Computed values

| compound | case | method | remark | result |
|---|---|---|---|---|
| Ga vacancy near the interface of Al2O3 on GaN(0001) | 4.2 Å into the GaN from interface 2 (N-face (000$\bar{1}$) GaN against Al$_{2}$O$_{3}$), site bonded to 4 N | TASK | one site in one model; one charge is only metastable; the defect moves or rebonds away from this site; includes a wider rearrangement of the stack; not converged with the cell's size; an unsure charge correction; the same calculation in HSE06 missed its lab check | transition level above valence band of GaN (+4/+3) -0.49 eV |
| InGaZnO$_{4}$ in a low-density amorphous state at 5.53 g/cm³ | Ga atom (neighbours O at 1.82, 1.85 and 1.87 Å; H at 1.60 Å; nearest metal Zn at 2.88 Å; 1.6 Å from the defect) at an O vacancy holding two H (charge +2; as one H on metal and a hydroxyl; the missing O was bonded to 1 In and 2 Ga; nearest metals Ga at 1.7 Å, In at 2.2 Å, Ga at 2.5 Å, Zn at 3.0 Å and Ga at 3.5 Å) | r²SCAN | such values missed their lab check; a learned potential made the glass | quadrupole coupling C_Q of ⁷¹Ga 13.8 MHz; field-gradient asymmetry η 0.69 |